Calculated properties

[HSE06] Al-Zr compound AlZr (P4/nmm), at the lattice parameters of MgZr: calculated band gap = 0.0 eV [experiment: unstrained AlZr (Cmcm): band gap = 0 eV (metallic, no gap)]
[WC] Mg-Ir-Zn-Ga compound MgIr₄Zn₂Ga (P4/mmm): calculated band gap = 0.0 eV
[r2SCAN] Cu2HgPbSe2Te2 (Fmm2): calculated band gap = 0.0 eV
[r2SCAN+D4] cesium zinc bismuth fluoride (CsZnBiF₆) (P312), (101̄0) biaxial strain, ε = -1.5%: calculated band gap = 5.0 eV
[HSE06] Ti-Nb-Ga-Al compound TiNbGaAl (Pmmm): calculated band gap = 0.0 eV
[HSE06] CdZnSn2Sb4 (I-4): calculated band gap = 0.3 eV
[HSE06] chalcopyrite AgAlS₂: calculated band gap = 3.2 eV [experiment: band gap = 3.13 eV (chalcopyrite)]
[rVV10] 1T-VS₂, [112̄0] axis strained by +2.4%, remaining dimensions unchanged: calculated band gap = 0.0 eV
[HSE06] Mn2AuC (C2/m): calculated band gap = 0.0 eV
[HISS+SOC] Cd2Zn3Se3Te2 (R3m), +0.5% biaxial strain in the (11-20) plane: calculated band gap = 0.9 eV
[HSE06] tin gold iodide (Sn₂AuI₇) (P1̄): calculated band gap = 1.2 eV
[PBEsol+DMFT] strontium scandium ruthenium oxide (Sr₂ScRuO₆) (Fm3̄m), at the lattice parameters of Ba₂ScRuO₆: calculated band gap = 1.2 eV
[MS-PBEl] La-Ir-Ni compound LaIr₃Ni₂ (P6/mmm): calculated band gap = 0.0 eV
[GW (G0W0@HSE06)] Mg₄Te₃S (Cm): calculated band gap = 3.4 eV
[HSEsol] Ta-Nb-W compound Ta₃Nb₂W (Cmmm): calculated band gap = 0.0 eV
[DD-RSH-CAM+SOC] barium copper silver oxide (Ba₂Cu₃AgO₄) (C2/m), -1% [010] uniaxial strain: calculated band gap = 3.7 eV
[EV93] BaYBS₄ (C2/m), at the lattice parameters of BaBiBS₄: calculated band gap = 2.1 eV
[LDA] Hf₄Si₃Ge (Pm): calculated band gap = 0.0 eV
[HSE06] BeAgAuGeS4 (I-4): calculated band gap = 1.5 eV
[WC] CsBeAs (P63/mmc): calculated band gap = 0.3 eV
[HSE12s] Lu-Ni-Sn compound LuNi₄Sn (F4̄3m): calculated band gap = 0.0 eV
[LDA] Sb₄AlN₅ (I4̄m2): calculated band gap = 0.0 eV
[HSE06] gold boride (Au₂B) (P6₃/mmc), at the lattice parameters of Pt₂B: calculated band gap = 0.0 eV
[TPSS] cesium barium bromide (CsBaBr₃) (I4/mcm): calculated band gap = 4.7 eV
[HSEsol] scandium indium nitride (ScInN₂) (I4₁/amd): calculated band gap = 2.4 eV
[r2SCAN] yttrium lutetium silver oxide (Y₃LuAg₂O₄) (Amm2): calculated band gap = 0.0 eV
[AM05] zinc oxide (ZnO) (P3m1): calculated band gap = 0.7 eV [experiment: ZnO (hexagonal): band gap = 3.44 eV (direct, at low temperature)]
[r2SCAN] Cs₂Ac₂Se₃S (Pm): calculated band gap = 2.8 eV
[HISS] Ba-Sr-Cd compound BaSr₂Cd (I4/mmm): calculated band gap = 0.0 eV
[HSE06] Li3NbS3Te (R3m): calculated band gap = 3.1 eV
[PBEsol] tungsten tantalum carbide (WTaC₂) (P3̄m1), at the lattice parameters of TiTaC₂: calculated band gap = 0.0 eV
[r2SCAN] zinc cadmium chloride (ZnCdCl₄) (P222₁): calculated band gap = 4.1 eV